At the PBEsol level, Ra2HgAs2 (P4/mbm, tetragonal) shows an electronic density of states near the Fermi level (within about 0.4 eV) of 0.436 states/eV per atom.
According to HSE12s, RuIr(11-20) (P-6m2, hexagonal) (slab thickness = 4.1 Å) has a theoretical energy gap of 0.0 eV.
According to PBEsol, Sc6Sn2Si(10-10) (P-62m, hexagonal) (slab thickness = 13.3 Å) has a surface energy γ of 1.4 J/m².
According to HISS, a (001) thin film of Rh3Ni4 (t_film ≈ 12 Å, surface ∥ parent {100}_cubic, outermost Rh → Co) has a magnetic moment of 1.4 μB per atom.
According to HSE06, Pd at the Cu position (next to 5 In and 9 Ni) in Ni5Cu3In4 (P3m1, trigonal) (1 of 9 replaced) has an energy of substitution of -0.8 eV.
According to HSE06, YHf5N6 (C2/m, monoclinic) has an electronic density of states near the Fermi level (within about 0.4 eV) of 0.265 states/eV per atom.
According to PBEsol, Bi3SbTe2 (C2/c, monoclinic) (remark: without LO-TO splitting) has a highest Γ-point phonon frequency of 117 1/cm.
According to rVV10, a sheet of MnNiS4 (C2/m) (1 layer) has a WF of 5.9 eV.
At the PBEsol level, Mg5CdY8Ag2 (I4/mmm, tetragonal) shows a mean atomic volume of 25 A^3/atom.
According to MACE-MPA-0 (machine-learned potential), V2WMo2(0001) (R-3m, rhombohedral) (slab thickness = 8.9 Å) has a surface energy γ of 3.4 J/m².
According to LDA, a neutral Al antisite on the Mo site in MoAl2 (Cmcm, orthorhombic) (36-atom supercell) has an electronic density of states near the Fermi level (within about 0.4 eV) of 0.272 states/eV per atom.
According to HSE06, a neutral Hf antisite on the Cd site (site 3 of 3) in Cd3Ga2HfO8 (Cm, monoclinic) (28-atom supercell) has a theoretical largest energy gap near the Fermi level of 1.882 eV and a theoretical highest occupied to lowest unoccupied eigenvalue gap of 0.996 eV.
According to r2SCAN, Ta2NiSi2 (C2/m, monoclinic) has a bulk modulus B of 233 GPa.
According to r²SCAN+SOC, the neutral C self-interstitial in Zr3AlC (Cmcm, orthorhombic) (vs. pure elements, 30 atoms/cell) (remark: doubtful: it includes the strain energy of another functional's geometry) has an E_f of -0.3 eV.
According to HSEsol, the (001) surface of LaNiCu2 (P-1) (12.0 Å film) has a WF of 3.8 eV.
According to BEEF-vdW, Rh3Ga (Pm-3m, cubic) has an electronic density of states near the Fermi level (within about 0.2 eV) of 1.132 states/eV per atom and a ⟨v_F⟩ of 2.896 10⁵ m/s.
According to HSE06, the (110) surface of AuCu8 (I4/mmm) (10.9 Å film) (remark: doubtful) has an electronic density of states near the Fermi level (within about 0.2 eV) of 0.275 states/eV per atom.
According to MACE-MPA-0 (machine-learned potential), Se substituting for As in Ag2ZnAsS4 (I-4) (1 in 4) has an energy of substitution of 1.2 eV.
According to BEEF-vdW, the neutral Zn self-interstitial in SrPd2Zn (C2/m, monoclinic) (36-atom supercell) has an electronic density of states near the Fermi level (within about 0.4 eV) of 0.339 states/eV per atom.
At the r²SCAN+D3(BJ)-ATM level, a neutral Sc antisite on the Bi site in a sheet of ScBiTe3 (vs. pure elements, 35 atoms/cell) shows an E_f of -3.0 eV.
At the r2SCAN level, Se at the Ag position (site 1 of 2) in Ag3PS4 (Pmn21, orthorhombic) (1 of 12 replaced) shows a unit-cell parameter a of 7.946 Å, a b-axis lattice constant of 6.775 Å, a lattice parameter c of 6.456 Å, a ⟨d⟩ from the doped site to its 4 NNs of 2.749 Å and an atomic volume change ΔΩ/Ω_0 of 1.113 %.
At the MACE-MPA-0 (machine-learned potential) level, Hf at the Zr position in β-ZrSi (1 of 12 replaced) shows an energy of substitution of 0.2 eV.
According to r²SCAN+D3(BJ), a neutral P vacancy in LaPSe (Pnma) (24-atom cell) has a total spin magnetic moment of the cell of 1 Bohr magnetons and a maximum atom-resolved spin moment of 0.129 Bohr magnetons.
At the r2SCAN level, a neutral Nb antisite on the Ti site in TiNbWN3 (P3m1, trigonal) (24-atom supercell) shows an average outward movement of the atoms coordinating the defect site of 0.016 Å and a largest atomic shift in the host crystal of 0.020 Å.